Computed values

[HSE06 with spin–orbit coupling] AgCuIn2Se4 (I-4), holes: Seebeck coefficient at 900 K (doping 1e+18 per cm³) = 410 μV/K, Seebeck coefficient at 900 K (doping 1e+19 per cm³) = 490 μV/K, Seebeck coefficient at 900 K (doping 1e+20 per cm³) = 302 μV/K, Seebeck coefficient at 900 K (doping 1e+21 per cm³) = 141 μV/K
[HSE06 with spin–orbit coupling] Sb2Te3 (C2/m), holes: Seebeck coefficient at 900 K (doping 1e+18 per cm³) = -14 μV/K
[HSE06 with spin–orbit coupling] 6H-ZnS, holes: Seebeck coefficient at 900 K (doping 1e+18 per cm³) = 719 μV/K, Seebeck coefficient at 900 K (doping 1e+19 per cm³) = 521 μV/K, Seebeck coefficient at 900 K (doping 1e+20 per cm³) = 326 μV/K, Seebeck coefficient at 900 K (doping 1e+21 per cm³) = 152 μV/K
[HSE06 with spin–orbit coupling] 51R-SiC (R3m), holes: Seebeck coefficient at 900 K (doping 1e+18 per cm³) = 737 μV/K, Seebeck coefficient at 900 K (doping 1e+19 per cm³) = 539 μV/K, Seebeck coefficient at 900 K (doping 1e+20 per cm³) = 342 μV/K, Seebeck coefficient at 900 K (doping 1e+21 per cm³) = 156 μV/K
[r²SCAN with spin–orbit coupling] Sc2Rh5GaB2 (P4/mbm), holes (remark: The undoped crystal's own electrons and holes change the coefficient by 10 μV/K or more up to 10²¹ per cm³ at 300 K, up to 10²¹ at 600 K and up to 10²¹ at 900 K, and the second set's often at heavier doping and lower temperature too. Those values hang on the overlap, and on giving electrons and holes the same relaxation time. r2SCAN can close a real gap): Seebeck coefficient at 900 K (doping 1e+21 per cm³) = 39 μV/K
[r²SCAN with spin–orbit coupling] Sb8Te9 (R-3m, #166), holes (remark: The undoped crystal's own electrons and holes change the coefficient by 10 μV/K or more up to 10¹⁹ per cm³ at 300 K, up to 10²⁰ at 600 K and up to 10²⁰ at 900 K, and the second set's often at heavier doping and lower temperature too. Those values, of which some even have their sign reversed, hang on the overlap, and on giving electrons and holes the same relaxation time. r2SCAN can close a real gap. HSE06 gives these bands no gap): Seebeck coefficient at 900 K (doping 1e+18 per cm³) = -7 μV/K, Seebeck coefficient at 900 K (doping 1e+19 per cm³) = 1 μV/K
[HSE06 with spin–orbit coupling] Cu2ZnSnSe4 (I-42m, #121), holes: Seebeck coefficient at 900 K (doping 1e+18 per cm³) = 24 μV/K, Seebeck coefficient at 900 K (doping 1e+19 per cm³) = 456 μV/K, Seebeck coefficient at 900 K (doping 1e+20 per cm³) = 292 μV/K, Seebeck coefficient at 900 K (doping 1e+21 per cm³) = 137 μV/K
[r²SCAN with spin–orbit coupling] CaMgSi (Pnma, #62), holes (remark: The undoped crystal's own electrons and holes change the coefficient by 10 μV/K or more up to 10¹⁸ per cm³ at 300 K, up to 10¹⁹ at 600 K and up to 10²⁰ at 900 K, and the second set's often at heavier doping and lower temperature too. Those values, of which some even have their sign reversed, hang on the gap, and on giving electrons and holes the same relaxation time. r2SCAN usually makes a gap too narrow. HSE06 gives these bands a gap of 0.29 eV): Seebeck coefficient at 900 K (doping 1e+19 per cm³) = 2 μV/K
[HSE06 with spin–orbit coupling] Hf2N2Se (P63/mmc), holes: Seebeck coefficient at 900 K (doping 1e+18 per cm³) = 626 μV/K, Seebeck coefficient at 900 K (doping 1e+19 per cm³) = 429 μV/K, Seebeck coefficient at 900 K (doping 1e+20 per cm³) = 239 μV/K, Seebeck coefficient at 900 K (doping 1e+21 per cm³) = 96 μV/K
[HSE06 with spin–orbit coupling] Be2Sn2AsP3 (C2, #5), electrons: Seebeck coefficient at 900 K (doping 1e+18 per cm³) = -630 μV/K, Seebeck coefficient at 900 K (doping 1e+19 per cm³) = -433 μV/K, Seebeck coefficient at 900 K (doping 1e+20 per cm³) = -246 μV/K, Seebeck coefficient at 900 K (doping 1e+21 per cm³) = -119 μV/K
[r²SCAN with spin–orbit coupling] BeS (P63mc, #186), holes: Seebeck coefficient at 900 K (doping 1e+18 per cm³) = 725 μV/K, Seebeck coefficient at 900 K (doping 1e+19 per cm³) = 527 μV/K, Seebeck coefficient at 900 K (doping 1e+20 per cm³) = 332 μV/K, Seebeck coefficient at 900 K (doping 1e+21 per cm³) = 157 μV/K
[HSE06 with spin–orbit coupling] KNOF2 (Pnma), holes (remark: The holes are so heavy that they may hop rather than move in bands, which the calculation assumes): Seebeck coefficient at 900 K (doping 1e+18 per cm³) = 900 μV/K, Seebeck coefficient at 900 K (doping 1e+19 per cm³) = 702 μV/K, Seebeck coefficient at 900 K (doping 1e+20 per cm³) = 503 μV/K, Seebeck coefficient at 900 K (doping 1e+21 per cm³) = 303 μV/K
[r²SCAN with spin–orbit coupling] HfTe5 (Cmcm, #63), electrons (remark: The undoped crystal's own electrons and holes change the coefficient by 10 μV/K or more up to 10¹⁹ per cm³ at 300 K, up to 10²⁰ at 600 K and up to 10²⁰ at 900 K, and the second set's often at heavier doping and lower temperature too. Those values hang on the overlap, and on giving electrons and holes the same relaxation time. r2SCAN can close a real gap. HSE06 gives these bands a gap of 0.06 eV): Seebeck coefficient at 900 K (doping 1e+18 per cm³) = -52 μV/K, Seebeck coefficient at 900 K (doping 1e+19 per cm³) = -62 μV/K
[HSE06 with spin–orbit coupling] TiSe3 (P21/m, #11), holes: Seebeck coefficient at 900 K (doping 1e+19 per cm³) = -7 μV/K
[HSE06 with spin–orbit coupling] Ba3Sr3Sb2N2 (P63/mmc, #194), holes: Seebeck coefficient at 900 K (doping 1e+21 per cm³) = 76 μV/K
[r²SCAN with spin–orbit coupling] Sr5Sn2P6 (Pbam, #55), holes (remark: The undoped crystal's own electrons and holes change the coefficient by 10 μV/K or more up to 10¹⁸ per cm³ at 600 K and up to 10¹⁹ at 900 K, and the second set's often at heavier doping and lower temperature too. Those values hang on the gap, and on giving electrons and holes the same relaxation time. r2SCAN usually makes a gap too narrow. HSE06 gives these bands a gap of 1.02 eV): Seebeck coefficient at 900 K (doping 1e+18 per cm³) = 0 μV/K
[HSE06 with spin–orbit coupling] Bi3InTe6 (R3m, #160), holes: Seebeck coefficient at 900 K (doping 1e+18 per cm³) = -52 μV/K, Seebeck coefficient at 900 K (doping 1e+19 per cm³) = -28 μV/K, Seebeck coefficient at 900 K (doping 1e+20 per cm³) = 123 μV/K, Seebeck coefficient at 900 K (doping 1e+21 per cm³) = 116 μV/K
[r²SCAN with spin–orbit coupling] Mg2Ir5B2As (P4/mbm), electrons (remark: The undoped crystal's own electrons and holes change the coefficient by 10 μV/K or more up to 10²¹ per cm³ at 300 K, up to 10²¹ at 600 K and up to 10²¹ at 900 K, and the second set's often at heavier doping and lower temperature too. Those values hang on the overlap, and on giving electrons and holes the same relaxation time. r2SCAN can close a real gap): Seebeck coefficient at 900 K (doping 1e+18 per cm³) = -5 μV/K, Seebeck coefficient at 900 K (doping 1e+19 per cm³) = -5 μV/K
[HSE06 with spin–orbit coupling] Bi4Te5S (Cm, #8), electrons: Seebeck coefficient at 900 K (doping 1e+18 per cm³) = -9 μV/K, Seebeck coefficient at 900 K (doping 1e+19 per cm³) = -29 μV/K
[r²SCAN with spin–orbit coupling] YNbN2 (P63/mmc, #194), holes (remark: The undoped crystal's own electrons and holes change the coefficient by 10 μV/K or more up to 10¹⁸ per cm³ at 300 K, up to 10¹⁹ at 600 K and up to 10²⁰ at 900 K, and the second set's often at heavier doping and lower temperature too. Those values hang on the gap, and on giving electrons and holes the same relaxation time. r2SCAN usually makes a gap too narrow. HSE06 gives these bands a gap of 0.35 eV): Seebeck coefficient at 900 K (doping 1e+18 per cm³) = 1 μV/K
[HSE06 with spin–orbit coupling] Ca3Pb (Pm-3m, #221), holes: Seebeck coefficient at 900 K (doping 1e+18 per cm³) = -58 μV/K, Seebeck coefficient at 900 K (doping 1e+19 per cm³) = -57 μV/K, Seebeck coefficient at 900 K (doping 1e+20 per cm³) = -44 μV/K, Seebeck coefficient at 900 K (doping 1e+21 per cm³) = 66 μV/K
[r²SCAN with spin–orbit coupling] Mg5Te4Se (P3m1, #156), holes: Seebeck coefficient at 900 K (doping 1e+18 per cm³) = 610 μV/K, Seebeck coefficient at 900 K (doping 1e+19 per cm³) = 415 μV/K, Seebeck coefficient at 900 K (doping 1e+20 per cm³) = 245 μV/K, Seebeck coefficient at 900 K (doping 1e+21 per cm³) = 122 μV/K
[r²SCAN with spin–orbit coupling] BiP5 (P21/m, #11), holes (remark: The undoped crystal's own electrons and holes change the coefficient by 10 μV/K or more up to 10²⁰ per cm³ at 300 K, up to 10²⁰ at 600 K and up to 10²⁰ at 900 K, and the second set's often at heavier doping and lower temperature too. Those values, of which some even have their sign reversed, hang on the overlap, and on giving electrons and holes the same relaxation time. r2SCAN can close a real gap. HSE06 gives these bands no gap): Seebeck coefficient at 900 K (doping 1e+19 per cm³) = -1 μV/K
[r²SCAN with spin–orbit coupling] CuP10 (P-1, #2), electrons (remark: The undoped crystal's own electrons and holes change the coefficient by 10 μV/K or more up to 10¹⁸ per cm³ at 900 K, and the second set's often at heavier doping and lower temperature too. Those values hang on the gap, and on giving electrons and holes the same relaxation time. r2SCAN usually makes a gap too narrow. HSE06 gives these bands a gap of 1.67 eV): Seebeck coefficient at 900 K (doping 1e+21 per cm³) = -109 μV/K